DFT results

At the r2SCAN+D3(BJ) level, TiSnPtSe₆ (P3m1, trigonal) ((0001) plane strained biaxially by +2.4%) shows an atomic volume of 23.7 A^3/atom. According to HSE06 hybrid DFT, LuScIn₂ (P4/mmm, tetragonal) has an atomic volume of 23.8 A^3/atom. According to r2SCAN meta-GGA, Ge₂BiSbSe₅ (Cm, monoclinic) has an atomic volume of 27.6 A^3/atom. According to MACE-MPA-0 (machine-learned potential), Ru₂Ni₂GeSi (P4mm, tetragonal) has an atomic volume of 12.6 A^3/atom.